Calculated properties

α-B (space group R-3m), -1.6% uniaxial strain along [11-20] by HSE03 -> computed energy band gap 1.71 eV; vs experiment: unstrained B (β-rhombohedral, R-3m): band gap = 1.56 eV (intrinsic, approximate)